[WC] TiAu2, (001) film, about 13 Å thick (remark: doubtful): spin polarisation near the Fermi level = 15.02 %
[PBEsol] WMoSe4 (Pmmn), 2D form, 1 layer: ionization potential = 5.19 eV
[LDA] Pt2SSe3 (P3m1), neutral vacant S site (Va_S), 24-atom cell: density of states within about 0.4 eV of the Fermi level = 0.314 states/eV per atom
[LDA] GeSi2N4 (Cc), neutral N vacancy (site 3 of 4), 28-atom cell, from the pure elements (remark: doubtful: it includes the strain energy of another functional's geometry): formation energy = 5.70 eV